When O on C's site next to O on C's site in C [Fd-3m] (charge -1, spin 1/2, about Cs symmetry, nucleus: C with 4 C at 1.49 to 1.55 Å, 1.49 Å from the atom with the most spin) is calculated with r2SCAN on HSE06 geometries (remark: in a test radical the isotropic part was over 25% off the all-electron value), the isotropic HFCC for ¹³C is -22.9 MHz and the anisotropic ¹³C HFC A<sub>aniso</sub> (A∥ = A<sub>iso</sub> + 2A_aniso) is 0.93 MHz.
We ran PBEsol on HSE06 geometries on a Mo substitutional on Si in 4H-silicon carbide [P6<sub>3</sub>mc] (4H polytype, charge +1, spin 1/2, on the quasi-cubic site of Si, about Cs symmetry, nucleus: C with 4 Si at 1.88 to 1.89 Å, 4.84 Å from the atom with the most spin, mean of 2 alike) (remark: a mean over unlike nuclei or directions) and found that its isotropic HFCC for ¹³C is 2.64 MHz, its anisotropic ¹³C HFC A<sub>aniso</sub> (A∥ = A<sub>iso</sub> + 2A_aniso) is 0.55 MHz and its Voronoi spin population of the atom is 0.005 electrons.